the acidic hydrolysis of SiH(SiH$_3$)$_2$–Br (a cluster model for Si after halogen-based etching) at its Si–Br bond by H$_3$O⁺ in water (3 added explicit waters, c(etchant) = 1 mol/L, along the associative path) was studied in ωB97M-V/C-PCM//B3LYP-D4 (remark: this method missed its lab check; probably too high, as the hydronium must stay beside the bond), where its Gibbs energy change ΔG for forming the prereaction complex from the separated reactants at 25 °C equals 45.3 kJ mol⁻¹, its Gibbs free energy of the intermediate (adduct) relative to the separated reactants at 25 °C equals 65.4 kJ mol⁻¹, its free energy of the second transition state (Si–Br bond breaking and hydrogen transfer) with respect to the isolated reactants at 25 °C equals 70.2 kJ mol⁻¹ and its Gibbs free energy change from the separated reactants to the product complex at 25 °C equals 70.3 kJ mol⁻¹.